Computed values

We ran HSE on interstitial O complexed with substitutional Ge on the La site in A-type La₂O₃ (charge +2, spin 1/2, about C1 symmetry, nucleus: O with 1 O at 1.32 Å and 5 La at 2.61 to 3.20 Å, 1.32 Å from the atom with the most spin) and found that its oxygen-17 hyperfine interaction tensor eigenvalue closest to zero is 30.3 MHz, its intermediate-magnitude principal value of the ¹⁷O hyperfine tensor is 34.2 MHz, its principal component of A(¹⁷O) with the largest absolute value is -165 MHz and its core-polarization contribution to the ¹⁷O isotropic hyperfine coupling constant is 53.3 MHz.
When Tc on Zr's site in monoclinic ZrO2 (space group P21/c) (charge +2, spin 1/2, about C1 symmetry, nucleus: O with 1 Tc at 1.86 Å and 2 Zr at 2.26 to 2.29 Å, 1.86 Å from the atom with the most spin) is calculated with HSE, the oxygen-17 hyperfine interaction tensor eigenvalue closest to zero is 7.53 MHz, the intermediate-magnitude principal value of the ¹⁷O hyperfine tensor is 12.0 MHz, the principal component of A(¹⁷O) with the largest absolute value is -30.6 MHz and the core-polarization contribution to the ¹⁷O isotropic hyperfine coupling constant is 7.23 MHz.
We ran HSE on substitutional Y on the Hf site complexed with substitutional F on the O site in HfSiO₄ (space group #141) (charge -1, spin 1/2, about Cs symmetry, nucleus: O with 1 Si at 1.64 Å and 2 Hf at 2.12 to 2.18 Å, 2.88 Å from the atom with the most spin) (remark: this charge is never the stable one) and found that its oxygen-17 hyperfine interaction tensor eigenvalue closest to zero is -58.1 MHz, its intermediate-magnitude principal value of the ¹⁷O hyperfine tensor is -58.2 MHz, its principal component of A(¹⁷O) with the largest absolute value is -80.8 MHz and its core-polarization contribution to the ¹⁷O isotropic hyperfine coupling constant is 4.84 MHz.
When the O vacancy complexed with substitutional Nb on the Hf site in monoclinic HfO₂ (charge -3, spin 1, on the O site with 3 Hf at a mean 2.08 Å, about C1 symmetry, nucleus: O with 2 Hf at 1.98 to 2.05 Å and 1 Nb at 2.17 Å, 2.17 Å from the atom with the most spin) is calculated with HSE (remark: the ground state is unsure), the oxygen-17 hyperfine interaction tensor eigenvalue closest to zero is 1.28 MHz, the intermediate-magnitude principal value of the ¹⁷O hyperfine tensor is 3.00 MHz, the principal component of A(¹⁷O) with the largest absolute value is 5.10 MHz and the core-polarization contribution to the ¹⁷O isotropic hyperfine coupling constant is 0.52 MHz.
When substitutional Y on the Zr site complexed with substitutional Ti on the Hf site in HfZrO₄ (space group #7) (polar orthorhombic phase, Hf and Zr in alternate (001) planes, charge 0, spin 1/2, about C1 symmetry, nucleus: O with 1 Ti at 1.93 Å, 1 Zr at 2.29 Å and 1 Hf at 2.46 Å, 2.23 Å from the atom with the most spin) is calculated with HSE (remark: a lower, rearranged state exists), the oxygen-17 hyperfine interaction tensor eigenvalue closest to zero is 23.5 MHz, the intermediate-magnitude principal value of the ¹⁷O hyperfine tensor is 24.3 MHz, the principal component of A(¹⁷O) with the largest absolute value is -209 MHz and the core-polarization contribution to the ¹⁷O isotropic hyperfine coupling constant is 68.2 MHz.
We ran HSE on substitutional La on the Al site complexed with substitutional C on the O site in α-Al₂O₃ (charge -1, spin 1/2, about C1 symmetry, nucleus: O with 4 Al at 1.84 to 2.04 Å, 2.68 Å from the atom with the most spin) and found that its oxygen-17 hyperfine interaction tensor eigenvalue closest to zero is -16.8 MHz, its intermediate-magnitude principal value of the ¹⁷O hyperfine tensor is -16.8 MHz, its principal component of A(¹⁷O) with the largest absolute value is -34.4 MHz and its core-polarization contribution to the ¹⁷O isotropic hyperfine coupling constant is 4.37 MHz.
When substitutional P on the Si site complexed with substitutional Hf on the Si site in quartz (SiO₂) (space group #154) (charge 0, spin 1/2, about C1 symmetry, nucleus: O with 1 Si at 1.62 Å and 1 P at 1.65 Å, 1.65 Å from the atom with the most spin) is calculated with HSE (remark: this charge is never the stable one), the oxygen-17 hyperfine interaction tensor eigenvalue closest to zero is -155 MHz, the intermediate-magnitude principal value of the ¹⁷O hyperfine tensor is -156 MHz, the principal component of A(¹⁷O) with the largest absolute value is -220 MHz and the core-polarization contribution to the ¹⁷O isotropic hyperfine coupling constant is 14.7 MHz.
We ran HSE on substitutional Li on the Ga site complexed with substitutional Cl on the O site in beta-Ga₂O₃ (charge 0, spin 1/2, on the Ga site with 4 O at a mean 1.84 Å and the O site with 3 Ga at a mean 1.91 Å, about C1 symmetry, nucleus: O with 3 Ga at 1.86 to 2.02 Å, 2.45 Å from the atom with the most spin) and found that its oxygen-17 hyperfine interaction tensor eigenvalue closest to zero is -11.7 MHz, its intermediate-magnitude principal value of the ¹⁷O hyperfine tensor is -11.7 MHz, its principal component of A(¹⁷O) with the largest absolute value is -94.3 MHz and its core-polarization contribution to the ¹⁷O isotropic hyperfine coupling constant is 23.4 MHz.
When H at an interstitial site complexed with substitutional F on the O site in ZrSiO₄ (space group #141) (charge -1, spin 1/2, about C1 symmetry, nucleus: O with 1 Si at 1.61 Å and 2 Zr at 2.19 Å, 2.19 Å from the atom with the most spin, the higher in isotropic coupling's size of 2 such) is calculated with HSE, the oxygen-17 hyperfine interaction tensor eigenvalue closest to zero is 1.83 MHz, the intermediate-magnitude principal value of the ¹⁷O hyperfine tensor is 6.10 MHz, the principal component of A(¹⁷O) with the largest absolute value is 6.70 MHz and the core-polarization contribution to the ¹⁷O isotropic hyperfine coupling constant is 0.43 MHz.
We ran HSE on substitutional N on the O site complexed with substitutional Al on the In site in bixbyite In₂O₃ (charge 0, spin 1/2, on the In site with 6 O at a mean 2.18 Å, about C1 symmetry, nucleus: O with 1 Al at 2.01 Å and 3 In at 2.21 to 2.26 Å, 2.68 Å from the atom with the most spin) and found that its oxygen-17 hyperfine interaction tensor eigenvalue closest to zero is -9.63 MHz, its intermediate-magnitude principal value of the ¹⁷O hyperfine tensor is -9.88 MHz, its principal component of A(¹⁷O) with the largest absolute value is -43.3 MHz and its core-polarization contribution to the ¹⁷O isotropic hyperfine coupling constant is 9.28 MHz.
We ran HSE on substitutional Cr on the Ti site in rutile (TiO₂) (charge +1, spin 1/2, about C1 symmetry, nucleus: O with 1 Cr at 1.91 Å and 2 Ti at 1.96 to 1.99 Å, 1.91 Å from the atom with the most spin) and found that its oxygen-17 hyperfine interaction tensor eigenvalue closest to zero is 6.06 MHz, its intermediate-magnitude principal value of the ¹⁷O hyperfine tensor is -6.68 MHz, its principal component of A(¹⁷O) with the largest absolute value is 12.6 MHz and its core-polarization contribution to the ¹⁷O isotropic hyperfine coupling constant is -1.27 MHz.
When a vacancy of O next to a vacancy of Y in cubic Y2O3 (space group Ia-3) (charge -2, spin 1/2, on the Y site with 6 O at a mean 2.28 Å, about C1 symmetry, nucleus: O with 4 Y at 2.28 to 2.30 Å, 4.58 Å from the atom with the most spin) is calculated with HSE, the oxygen-17 hyperfine interaction tensor eigenvalue closest to zero is -9.17 MHz, the intermediate-magnitude principal value of the ¹⁷O hyperfine tensor is -9.51 MHz, the principal component of A(¹⁷O) with the largest absolute value is -14.8 MHz and the core-polarization contribution to the ¹⁷O isotropic hyperfine coupling constant is 0.96 MHz.